Formula  Space group  Method  Plasma frequency [eV]  Rms Fermi velocity [×10⁵ m/s]  Resistivity times mean free path [×10⁻¹⁶ Ω m²]  Lowest plasma frequency [eV]  Highest plasma frequency [eV]  Resistivity times mean free path along best axis [×10⁻¹⁶ Ω m²]
DyMnB4  Pbam  r²SCAN  1.69  2.05  38.6  1.36  1.92  31.0
TbCoSi  P4/nmm  r²SCAN  2.27  2.93  31.6  1.71  2.50  26.5